Calculated properties

LAK on r²SCAN geometries gives a Ga atom (bonded to 5 O at 1.86 to 2.05 Å) in amorphous In-Ga-Zn oxide (In:Ga:Zn = 1:3:2) (defect-free, quenched sample 2) (remark: such values missed their lab check; a learned potential made the glass) a C_Q (e²qQ/h) of ⁷¹Ga of 27.0 MHz.
PBE0-D3(BJ)//ωB97X-D3(BJ) gives the gas-phase dissociative ionization e⁻ + ZrHCl → ZrCl⁺ + H + 2 e⁻ (remark: not checked against measurements) a thermodynamic threshold energy at 0 K of 9.58 eV.
PBEsol gives the band of the bend of OH bonded to Si (the lower in wavenumber of 2 such; one mode per cell) at the reacting site before the step O-H* + O-Hf(C5H5)(NMe2)2* → (O)2Hf(C5H5)(NMe2)* + HNMe2 (earlier: HfCp(NMe2)3 binds at O-H and loses NMe2 as HNMe2) on amorphous SiO2 slab bearing 4.1 OH per square nanometer of surface (slab model with a cell area of 1.5 nm²) (remark: such values missed their lab check in r2SCAN+rVV10; one small patch, and a learned potential made the glass) a band position (harmonic approximation) of 1070 1/cm.
r²SCAN + spin-orbit coupling + Boltzmann transport with a constant mean free path predicts that La11Ni4In9 (Cmmm) (r2SCAN structure, axes c < a < b) (remark: not checked against measurements) has a Δρ⊥/ρ0 (orbital, averaged over three axes, Bλ = 100 T·nm) of 4.5 %, a Δρ⊥/ρ0 (orbital, averaged over three axes, Bλ = 1000 T·nm) of 110 %, a relative resistivity change from orbital motion in a longitudinal magnetic field, averaged over three axes at Bℓ = 100 T nm of 1.8 % and a relative resistivity change from orbital motion in a longitudinal magnetic field, averaged over three axes at Bℓ = 1000 T nm of 21 %.
rev-vdW-DF2 gives the TS for F penetration into the Al/Ni-terminated NiAl(110) surface (1.4 F/nm², most stable subsurface site at depth ≤ 2.15 Å ↔ most stable site at depth 2.15–4.3 Å) a ν⊥(F) (lower of two modes perpendicular to the path, fixed host) of 374 1/cm and a higher of the two F vibrational frequencies perpendicular to the path (host atoms fixed) of 411 1/cm.
RPBE//r²SCAN+rVV10 predicts that the reaction Al* + 3 F* + 3 Hhfac(g) → Al vacancy + Al(hfac)3(g) + 3 HF(g) at a top Al atom (originally bonded to 5 F) on α-AlF3(11-20) slab (in-plane supercell area: 1.39 nm2) (remark: r2SCAN+rVV10 missed its lab check on which materials etch) has an overall reaction energy per atom removed of 1.78 eV.
r²SCAN+rVV10 gives wurtzite AlN with Y on 16.7% of the cation sites, with the dopants filling adjacent basal planes in turn (stress-free, Al40Y8N48 cell) a volume per cation of 23.00 Å³, a c/a of 1.614 and a mean dimensionless internal parameter, u of 0.3801.
HSE06 predicts that interstitial H near the interface of Si3N4 on the polar faces of GaN (5.4 Å into the GaN from interface 2, the N face, (000-1), of GaN against Si3N4, bonded to 1 Ga + 1 N at charge +1, bonded to 3 Ga at charge -1) (remark: one site in one model; the H stays a proton, with its electrons on the stack's own atoms; this method missed its lab check) has a defect effective U parameter centered on charge state 0 of -1.63 eV.
r²SCAN+rVV10 predicts that the etch step (*Si)3Si• + SF6(g) → (*Si)3SiF + SF5(g) (the dangling bond taking F from SF6) on (111) surface of silicon with one F atop every top-layer Si atom (in-plane supercell area: 1.15 nm2) has a silicon-fluorine distance in the transition-state geometry, for the bond that forms of 2.16 Å, a r(F-S) at the TS, bond broken of 1.80 Å and a ν_imag of the transition state (lower bound) of 515 1/cm.
PBEsol on rescaled r²SCAN geometries gives Cl at a vacancy trap site in Pt (Fm-3m) (vacancies in thermal equilibrium, Cl2 partial pressure of 1 bar, neglecting compound formation) (remark: not checked against measurements; run without spin, though r2SCAN would give the crystal moments) a log₁₀ solubility of Cl (Cl/host atomic ratio) at 100 °C of -38.6, a log₁₀ solubility of Cl (Cl/host atomic ratio) at 400 °C of -22.9 and a log₁₀ solubility of Cl (Cl/host atomic ratio) at 800 °C of -15.5.
optB88-vdW//rev-vdW-DF2 predicts that an adlayer of TiCp on Si-terminated C49-TiSi2(021) (axes a < c < b) (periodic surface cell of 1.36 square nanometres) (remark: not checked against measurements; at best metastable in rev-vdW-DF2; a forced packing, past saturation) has an E_form per adsorbate (mean, 5.2 nm⁻², reference states Ti(s), CH4(g), H2(g)) of 4.45 eV.
r²SCAN + spin-orbit coupling gives beta′-AgCd (remark: not checked against measurements; the lattice has imaginary phonons at 295 K in one or more functionals) a Fermi surface area (both spin channels included) of 33.6 Å⁻², a Fermi velocity averaged over the Fermi surface of 16.0 ×10⁵ m/s and a density of states at the Fermi level of 0.247 states/(eV atom).